## UY3Tl4Te8 (R-3m, rhombohedral)
r²SCAN+rVV10 results
mean Bader effective charge Q<sub>B</sub> of Tl: 0.50 e
mean Bader effective charge Q<sub>B</sub> of Y: 1.85 e
mean Bader effective charge Q<sub>B</sub> of U: 1.68 e
mean Bader effective charge Q<sub>B</sub> of Te: -1.15 e

## SrCoGe2 (Cmcm)
r2SCAN results
density of states at the Fermi level: 0.48 per eV per atom

## CaSc<sub>2</sub>Pd<sub>9</sub> (#166)
r2SCAN results
V<sub>zz</sub> at the Ca nucleus: 2.84 ×10²¹ V/m²
calcium electric field gradient (EFG) asymmetry parameter: 0.00
magnitude of e²qQ/h at the Ca site: 2.80 MHz
highest Ca NQR frequency: 0.601 MHz
V<sub>zz</sub> at the Sc nucleus: 0.93 ×10²¹ V/m²
scandium electric field gradient (EFG) asymmetry parameter: 0.00

## InSn<sub>3</sub>Se<sub>6</sub> (#11)
r²SCAN+rVV10 results
plasma frequency: 1.93 eV
root-mean-square Fermi velocity: 5.93 ×10⁵ m/s
electrical resistivity times electron MFP: 82.0 ×10⁻¹⁶ Ω m²
ω<sub>p</sub>,min: 0.40 eV
ω<sub>p</sub>,max: 3.21 eV
resistivity–mean free path product along the best axis: 30.3 ×10⁻¹⁶ Ω m²

## GeP3 (R-3m)
r2SCAN results
bare Drude plasma energy: 4.33 eV
lowest principal unscreened plasma frequency: 3.86 eV
percentage of solar radiation absorbed by an opaque slab: 52 %
visible transmittance T<sub>vis</sub> at a film thickness of 10 nm: 34 %
width of the hyperbolic region: 0.00 eV
interband ε<sub>2</sub> averaged over 800–2500 nm: 21

## La<sub>6</sub>SeS<sub>5</sub> (#12)
r²SCAN+rVV10 results
occupied S 3p band center relative to the Fermi level: -4.66 eV

## LaPd4Ge (Cmmm)
r2SCAN results
number of electrons in occupied 4s states per Ge atom: 1.4
occupied Ge 4s band center relative to the Fermi level: -9.54 eV
number of electrons in occupied 4p states per Ge atom: 2.9
occupied Ge 4p band center relative to the Fermi level: -3.71 eV

## Ti8C3ON4 (R-3m)
r2SCAN results
volume: 10 A^3/atom